Calculated properties

| formula | space group | case | theory | remark | result |
|---|---|---|---|---|---|
| amorphous In-Zn-O with In:Zn = 2:1 | - | O atom (bonded to 3 In and 1 Zn; 3.82 Å from the defect) at an O vacancy holding two H (charge 0; as two H on metals; the missing O was bonded to 2 In and 2 Zn; nearest metals In at 2.1 Å, Zn at 2.2 Å, Zn at 2.3 Å, In at 2.3 Å and Zn at 3.3 Å) | LAK on r²SCAN geometries | such values missed their lab check; a learned potential made the glass | C_Q(¹⁷O) 2.90 MHz |
| acetic acid adsorbed on Si(110), with one H on each top Si atom | - | undissociated, 0.80 molecules/nm² | r²SCAN+rVV10 | at best metastable, as a reacted form is lower in r2SCAN+rVV10 | substrate deformation energy E_def,sub 0.01 eV; adsorbate preparation energy 0.00 eV; ΔE_int of the deformed adsorbate and slab -0.28 eV; adsorption energy contribution from nonlocal vdW correlation -0.15 eV |
| the reaction CHCHCCO* → CHCHC* + CO* on Ru(10-15) | - | - | harmonic transition-state theory on RPBE//rev-vdW-DF2 | - | log10(k_f/s⁻¹) at 200 °C 9.7; log10(k_f/s⁻¹) at 300 °C 10.5; log10(k_f/s⁻¹) at 400 °C 11.0; log10 of the site-normalized backward rate constant in s⁻¹ at unit coverages, 300 °C 0.4 |
| Ni adatom on free-standing monolayer 2H-MoS2 | - | - | rev-vdW-DF2 | - | q at E_F = E_VBM + E_g/2 0.00 e |
| hydrogen interstitial near the interface between orthorhombic Hf0.5Zr0.5O2(100) and amorphous SiO2 | - | depth of 0.9 Å in amorphous SiO2 from interface 1, 1 O neighbor(s) in charge state +1, 1 Si neighbor(s) in charge state -1 | HISS | one site in one model; shallow levels aren't counted | thermodynamically stable charge state at E_F = E_VBM of orthorhombic Hf0.5Zr0.5O2 1 e; most stable charge state for E_F at the conduction band minimum of orthorhombic Hf0.5Zr0.5O2 -1 e |
| monoclinic InGaZnO4 | No. 10 | technetium atom occupying a gallium lattice site, Ga and Zn ordered in rows, charge +3, spin 1/2, about Cs symmetry, nucleus: Tc with 5 O at 1.76 to 2.11 Å, part of the defect and with the most spin | PBEsol on HSE06 geometries | not checked against measurements | quadrupole coupling eQVzz/h of ⁹⁹Tc 34.3 MHz |
| shorted FeCAP made of (001)-oriented Pca21 HfO2 and (111)-oriented, zirconium-terminated ZrN electrodes | - | t_FE = 8 cation layers, B1-ZrN strained to the FE lattice, abrupt monodomain model, P vs. cubic fluorite | TASK on r²SCAN+rVV10 geometries | not checked against measurements; the electrode is strained by up to 6.9% | out-of-plane electric field E_z inside the film (negative if antiparallel to P) -3.9 MV/cm |
| NH2/NH-terminated β-Si3N4(0001) with 6.0 NH2 nm⁻² and 6.0 NH nm⁻² | - | Al atom (bonded to O and 2 C, and to N of the surface) of intact adsorbed AlMe2(OiPr), surface coverage 0.67 nm⁻² | r²SCAN ΔSCF on r²SCAN+rVV10 geometries | its lab check passed, but had no case like this; its calibration, in a metal, may not carry over | Al 2p3/2 core ionization energy (relative to the vacuum level of the surface with no adsorbate, calibrated using one experimental peak) 76.62 eV |
| Si0.5Ge0.5(100)-(2×1):H with one H per dimer atom | - | Mo atom (in ClMoO2; bonded to 2 O and Cl, and to Si of the surface) of the adsorbed product of the step Si-H* + MoO2Cl2 → Si-MoO2Cl* + HCl, surface coverage 0.82 nm⁻² | PBEsol ΔSCF on r²SCAN+rVV10 geometries | its lab check passed, but had no case like this; one random arrangement of the alloy; its calibration, in a metal, may not carry over; the product may have lower forms; less sure, as electrons probably drifted into a level that the hole pulls down; less sure for a transition metal in a compound | Mo 3d5/2 core ionization energy (relative to the vacuum level of the surface with no adsorbate, calibrated using one experimental peak) 234.85 eV |
| TiF adsorbed on Si-terminated C49-TiSi2(021) (axes a < c < b) | - | - | rev-vdW-DF2 | - | adsorbate net charge from Bader charge analysis 0.70 e; ΔΦ upon adsorption (1 adsorbate per 1.36 nm²) 0.25 eV; largest harmonic frequency of the adsorbed species 686 1/cm |
| gaseous butanol (BuOH) | - | C atom (bonded to 3 H and C), isolated molecule | PBEsol ΔSCF on r²SCAN+rVV10 geometries | - | vacuum-referenced C 1s core-level binding energy calibrated against one experimental peak 290.46 eV; C 1s XPS peak shift in binding energy, referenced to C with 4 bonded H neighbours in CH4 vapour -0.38 eV |
| PtF5 | P21/c | - | RPBE//rev-vdW-DF2 | not checked against measurements; open d shells are described poorly without a U | harmonic ΔG of formation from Pt(s) + F2(g) at 200 °C and 1 bar F2 -0.754 eV/atom; harmonic ΔG of formation from Pt(s) + F2(g) at 300 °C and 1 bar F2 -0.689 eV/atom; harmonic ΔG of formation from Pt(s) + F2(g) at 400 °C and 1 bar F2 -0.625 eV/atom |